DFT results

Within PBEsol+D3, ordered Ga1.5Al0.5NP (space group Amm2) is found to have an energy of formation of -0.51 eV/atom.
Within HSE06, AgGa3Sc2 (space group Pmm2) is found to have a lowest optical phonon at the zone centre (negative if imaginary) of 81.25 cm⁻¹.
KGeO6I (space group P312) was studied in SevenNet-0 (machine-learned potential), where its bulk modulus equals 56 GPa.
Au4Li3Zn (space group P4/mmm) was studied in HSE06 (remark: doubtful: it includes the strain energy of another functional's geometry), where its energy of formation equals -0.45 eV/atom.